{"compound": "aqueous H2O2 oxidation of Ge–H in GeH3-H with F⁻ present", "system": "3 further explicit waters, etchant at 1 mol/L, its parts already together, one-step oxidation", "method": "ωB97M-V/SMD//B3LYP-D4", "remark": "this method missed its lab check; probably too high, as this functional overestimates saddles with a long O-O bond", "electronic energy of the transition state relative to the separated reactants (Ge-O forms, H-O forms, Ge-H breaks, O-O breaks and H transfer) [kJ/mol]": 134.6}
{"compound": "aqueous Ta–N bond scission via acid hydrolysis with H3O⁺ in a TaO(OH)2-NHTaO(OH)2 cluster representing the oxidized surface of tantalum nitride", "system": "3 further explicit waters, etchant at 1 mol/L, hydrolysis", "method": "ωB97M-V/SMD//B3LYP-D4", "remark": "this method missed its lab check; includes the metal's uptake of water; the metal may hold too few waters; forms with a further bridge, which can be much lower, were left out", "ΔE‡ for Ta–N cleavage relative to separated reactants [kJ/mol]": -161.1, "E_elec(PC) rel. to isolated reactants [kJ/mol]": -254.1}